amorphous ternary oxide containing gallium and zinc in a mole ratio of 2 to 1, O atom (neighbours Ga at 1.81 Å (which has 4 O), Ga at 1.85 Å (4 O), Ga at 2.17 Å (4 O); 2.59 Å from the defect) at an O vacancy with one H 2.6 Å away (charge -1; as H on metal; the missing O was bonded to 3 Ga; the metals nearest to the vacant site are Ga at 1.4 Å, Ga at 1.6 Å, Ga at 2.2 Å, Ga at 3.4 Å and Zn at 3.4 Å) by LAK ΔSCF on r2SCAN geometries (remark: not checked against measurements; a learned potential made the glass; metals trap two of the electrons; without the cell's charged background, about 0.2 eV higher per unit of positive charge) → O 1s binding energy relative to the average for oxygen in the defect-free film -0.17 eV
4H-SiC(000-1), with one H on each top C atom, after replacing 1.0 H per nm² by Cl, reaction H(surface) + HCl(g) → Cl(surface) + H2(g), 0.98 nm² cell by r2SCAN+rVV10 (remark: this method missed its lab check on metals; on the hexagonally stacked one of this polytype's two terraces) → mean ΔE_rxn from zero up to this coverage 0.68 eV
added hydrogen atom in amorphous W₃₆Si₁₄N₅₀, averaged over cells by r2SCAN (remark: not checked against measurements; a site's energy may be too low, if the glass itself settled; a learned potential made the glass) → zero-point vibrational correction to the heat of solution at the most favorable site, from H₂ gas 0.14 eV, zero-point energy correction to the activation energy for diffusion -0.09 eV
quartz-type germanium(IV) oxide, fluorine–vacancy defect pair (F(O)–Vac(O)), charge 0, spin 1/2, about C1 symmetry, nucleus: O with 2 Ge at 1.76 to 1.77 Å, 4.38 Å from the atom with the most spin by PBEsol on HSE06 geometries (remark: this charge is never the stable one) → isotropic part of the ¹⁷O hyperfine tensor -66.0 MHz, axial component of the ¹⁷O hyperfine tensor, (A∥ − A_iso)/2 -4.09 MHz, e²qQ/h for ¹⁷O -6.76 MHz, local spin population from Voronoi analysis 0.045 electrons
Si-N bond scission by aqueous H₃PO₄ in SiF₃-NHSiH₃ (a model cluster for Si3N4), 4 added explicit waters, c(etchant) = 1 mol/L, along the associative path by LC-ωPBE-D3(BJ)/SMD//B3LYP-D4 (remark: this method missed its lab check; another path, with a much lower barrier, may be taken instead; ωB97M-V's Si-N barriers are far below those from measured etch rates) → maximum Gibbs energy rise from the reactants or any minimum to a later transition state at 25 °C 50.1 kJ mol⁻¹, log10 of the per-bond transition state theory rate in s⁻¹ at 25 °C in 1 M etchant 4.0
F⁻-induced scission of the Zr–O bond of ZrF₃-OSi(OH)₃ (a model cluster for Zr silicate) in water, microsolvated by 3 extra waters, 1 mol/L etchant, metal binds the entering ligand first by PBE0-D3(BJ)/SMD//B3LYP-D4 (remark: this method missed its lab check; no saddle was found, so a constrained structure stands in for it; includes the metal's uptake of water; the metal may hold too few waters; forms with a further bridge, which can be much lower, were left out) → Gibbs free energy of TS3 (Zr-O bond cleavage) relative to the separated reactants at 25 °C -51.0 kJ mol⁻¹
reaction Al(hfac)Cl2* → AlCl2* + hfac* on Al/Cu-terminated θ-CuAl2(101), hfac: hexafluoroacetylacetonate by optB88-vdW//rev-vdW-DF2 (remark: the same calculation in rev-vdW-DF2 missed its lab check; the surface itself rearranges; DFT didn't follow the whole path) → intrinsic activation energy of the surface step, from the adsorbed reactant 1.04 eV
a-InGaZnO₄ (low density, 4.75 g/cc), O atom (neighbours Ga at 1.92 Å (which has 4 O), Ga at 1.94 Å (5 O), Ga at 1.97 Å (4 O), In at 2.51 Å (5 O)), defect-free quenched configuration #1, spectral broadening 1 eV, measured ZnO peak used as the energy calibration standard by r2SCAN with half a core hole (remark: such values missed their lab check; a learned potential made the glass) → O K-edge absorption threshold (taken at a cross-section of 0.25 Mb) 532.81 eV, O K-edge XAS intensity-weighted average energy (IWAE, 528–548 eV) 538.98 eV, energy of the 1st of 3 peaks in the oxygen K-edge X-ray absorption spectrum 535.5 eV, absorption peak position E_peak at the O K edge (peak 2 of 3) 537.3 eV, oxygen K-edge NEXAFS peak position (3rd peak out of 3) 546.5 eV
beta-gallium sesquioxide, beryllium–titanium defect pair (Be(Ga)–Ti(Ga)), C1-symmetry pair on gallium sites with coordination numbers 4 and 6, Q = 0 e by RPBE at r2SCAN's lattice → average Be–O bond length over 2 bonds to the defect Be 1.625 Å
initially clean m-ZrO₂(001) with 8.4 HF/nm² adsorbed (rearranged structure), simulation cell with a 1.07 nm² cross-section parallel to the surface by r2SCAN+rVV10 (remark: a rebuilt layer, which a real surface needn't reach; from a provisional projection) → mean F-Zr ICOHP for added fluorine bonded to 2 Zr -3.49 eV, mean ICOBI per F–Zr bond, added F with 2 Zr neighbors 0.37
vacant O site in amorphous In–Sn oxide (In:Sn = 5:1) by DD-PBE0 (remark: a learned potential made the glass; not checked against measurements) → standard deviation over sites of the lowest single-hop vacancy migration barrier, charge +2 0.41 eV
cubic metallic silver in Fm-3m, freestanding 1.19 nm (111) film, slab of 5 atomic layers, ordered H adlayer (6.9 atoms/nm²) on the top surface by r2SCAN (remark: the adsorbed layer is unstable against desorbing as molecules) → adsorption height of H relative to the highest film atom 0.82 Å, shortest H–Ag adsorbate–substrate distance 1.88 Å